Calculated properties

## monoclinic SiS$_{2}$ [#14]
HSE06+D3(BJ) results
calculated widest gap near the Fermi level: 4.114 eV
calculated gap between filled and empty levels: 4.114 eV

## W8Mo [I4/mmm], neutral N interstitial, 27-atom cell
r2SCAN meta-GGA results
density of states within about 0.4 eV of the Fermi level: 0.514 states/eV per atom

## tetragonal La$_{2}$Sc$_{2}$Bi$_{2}$P [#139], Sb$_\text{Bi}$ center, 1 in 10
HSE06 hybrid DFT results
substitution energy: -0.4 eV

## orthorhombic VRh$_{2}$Pt [#40], Rh$_\text{V}^{×}$ center, 32-atom cell, from the pure elements
vdW-DF3-opt2 results
remark: doubtful: it includes the strain energy of another functional's geometry
formation energy: 2.1 eV

## orthorhombic YSc$_{2}$O$_{4}$ [#63]
DFT (PBEsol) results
density of states within about 0.4 eV of the Fermi level: 0.252 states/eV per atom

## BeHg3Se2Te2 [Pmm2], Sb substituting for Se (next to 4 Hg), 1 in 8
GAM results
substitution energy: 1.0 eV

## tetragonal IrPdCo$_{2}$Si$_{2}$ [#99]
r2SCAN meta-GGA results
density of states within about 0.4 eV of the Fermi level: 0.635 states/eV per atom
spin polarisation near the Fermi level: -57.07 %
shear modulus (Hill average): 69.76 GPa
Young's modulus (Hill average): 189.3 GPa
elastic constant C11: 289.6 GPa
elastic constant C12: 172.7 GPa

## BaMg$_{2}$Au, (001) surface slab, about 13 Å thick (on the ordered crystal's own axes), with Cd for the outermost Mg
rev-vdW-DF2 results
work function: 3.6 eV

## orthorhombic ordered Cd$_{0.6}$Zn$_{0.4}$S [#44], (100) surface, 5.9 Å film
PET-OMat-S (machine-learned potential) results
surface energy: 0.4 J/m2

## orthorhombic Cu$_{2}$GeSe$_{3}$ [#36]
r²SCAN50 results
median energy of the optical transitions: 7.045 eV

## hexagonal Y$_{3}$Rh$_{9}$Sn$_{3}$Si$_{2}$ [#189]
MS-B86bl results
density of states within about 0.4 eV of the Fermi level: 0.281 states/eV per atom

## monoclinic In$_{3}$Al$_{3}$P$_{5}$Sb [#8]
r2SCAN meta-GGA results
lattice constant a: 15.19 Å
lattice constant b: 4.089 Å
lattice constant c: 9.782 Å